Calculated properties

Task: estimate the HSE06 ΔSCF on r2SCAN+rVV10 geometries result for a Ga atom (in C2H4Ga; bonded to 2 C, and to 2 O of the surface) of the adsorbed product of the step O-GaEt2* → O-Ga(CH2CH2)* + C2H6 (earlier: GaEt3 binds at O-H and loses Et as C2H6) on α-cristobalite SiO2(101) with 4.9 single silanols per nm² (coverage 0.61 per nm²) (remark: its lab check passed, but had no case like this; its calibration, in a metal, may not carry over; the product may have lower forms).
Answer: Ga 2p3/2 BE (vs. E_vac of the adsorbate-free surface, one-point calibration to experiment) 1123.21 eV

Q: What does rev-vdW-DF2 give for atomic iodine on the silicon-terminated (112) face of tetragonal WSi₂ precovered with oxygen at 14.5 atoms/nm² (cell cross-section 1.24 nm^2) (remark: this method missed its lab check on clean surfaces; the surface itself rearranges; the layer rearranges into a lower form than its reference; may include a further rebuilding of the surface)?
A: The adsorption energy ΔE_ads (exothermic negative) is -1.80 eV and the coverage-induced change in adsorption energy from the clean surface (positive if weaker) is 0.95 eV.

Q: What does r²SCAN give for an O atom (bonded to 3 In; 2.78 Å from the defect) at an O vacancy holding one H (charge -1; as H on metal; the missing O was bonded to 2 In and 1 Zn; nearest metals In at 1.4 Å, In at 2.0 Å, Zn at 3.1 Å, Zn at 3.2 Å and In at 3.7 Å) in a-In-Zn-O (cation ratio In:Zn = 2:1) (remark: not checked against measurements; a learned potential made the glass; metals trap two of the electrons, and in HSE06 such forms are almost never as stable as charge +1; includes a lasting rearrangement of the glass; without the cell's charged background, about 0.2 eV higher per unit of positive charge; with the core hole its sign may differ)?
A: The initial-state O 1s core-level binding energy shift relative to the O average in the defect-free film is -0.20 eV and the initial-state O 1s core-level shift (CLS) from the same atom's binding energy in the pristine structure is 0.20 eV.

Q: What does PBEsol + Landauer transport give for the fcc Rh(111) / ~10 Å melt-quenched Ta₂N / fcc Rh(111) junction (lowest-E of 3 small samples, bottom → top, close-packed rows ∥, leads aligned) (remark: the same calculation in r2SCAN missed its lab check on sharp joins of pure metals; a learned potential made the glass; the film has at least partly crystallized)?
A: The specific resistance is 2.82 fΩ m², the average reflection probability R is 86.1 % and the Landauer–Büttiker conductance per unit area is 0.3053 ×10¹⁵ S/m².

Task: estimate the GGA-PBEsol result for Ta₂NiSe₇ [No. 12] (r2SCAN cell and atomic positions, with c > a > b) (remark: without dispersion, so weakly bound layers or chains may lie too far apart).
Answer: ρλ product (constant mean free path, from the direction-averaged conductivity) 105 ×10⁻¹⁶ Ω m²

Task: estimate the HSE06 result for F_O in a-InGaZnO₄ (cooling rate 3 K/ps) (O site with Ga, Zn and In neighbors at 1.82, 1.91 and 2.07 Å in the pristine host, Fermi level at the CBM, relative to ½F₂ and ½O₂) (remark: a learned potential made the glass; not checked against measurements; one site in one model).
Answer: energy of formation for charge state +1 -0.21 eV

Task: estimate the PBEsol ΔSCF on r2SCAN+rVV10 geometries result for a Cl atom (in CH3AlCl; bonded to Al, and to Ti of the surface) of the adsorbed product of the step AlMe2Cl → AlMeCl* + Me* on bare TiN (100) substrate (adsorbate coverage of 0.86 per nm²) (remark: its lab check passed, but had no case like this; the program warned about the relaxation's electronic state; the product may have lower forms).
Answer: binding energy of the Cl 2p3/2 photoemission line (zero at the Fermi level, calibrated using one measured line) 199.54 eV

Task: estimate the ωB97M-V//r2SCAN+rVV10 result for F2 adsorbed on GaN(0001), with NH2 on three in four of the top Ga atoms and NH3 on the rest (coverage 0.95 per nm², reacted: split into F (unbound) and F (on Ga), 1 F-F bond opened) (remark: not checked against measurements; the slab has an unscreened polarization field; other products may be lower).
Answer: energy change on reactive adsorption of the gas-phase molecule (negative if exothermic) -5.19 eV

Q: What does HSE06 on r2SCAN+rVV10 geometries give for layered hexagonal (held flat) GaN with Sb on 16.7% of the cation sites (stress-free, one quasi-random Ga40Sb8N48 cell) (remark: not checked against measurements)?
A: The energy relative to the wurtzite phase is 373.2 meV per formula unit.

Task: estimate the CCSD(T)//ωB97X-D3(BJ) result for the gas-phase dissociative electron attachment e⁻ + AlCl(NMe2)2 → Al(NMe2)2 + Cl⁻ (remark: not checked against measurements).
Answer: thermodynamic threshold (T = 0 K) 1.72 eV

Q: What does r2SCAN+rVV10 give for the band of the wag of NH2 bonded to two Mo (one mode per cell) at the reacting site after the step NH3 → NH2* + H* (NH3 dissociates at a bond to H) on half a monolayer of O in threefold-hollow sites on Mo(110), 2×1 (supercell cross-section 1.1 nm²) (remark: such values missed their lab check in r2SCAN+rVV10; the product may have lower forms)?
A: The harmonic frequency is 769 cm-1 and the vibrational wavenumber in the harmonic approximation with hydrogen exchanged for deuterium is 593 cm-1.

Q: What does r²SCAN give for cleavage along a (111) plane doped with Cu at Ir sites in Ir (iridium) [No. 225] (1 Cu per 4 primitive in-plane unit cells (planar density 3.91 × 10¹⁴ cm⁻²), electrically neutral cell, fracture plane between layers initially 2.22 Å apart) (remark: this method missed its lab check)?
A: The E_seg per Cu atom (bulk → relaxed cleavage surface, negative values weaken cohesion) is -0.18 eV and the relative change in relaxed cleavage energy compared with the pristine crystal is -2.2 %.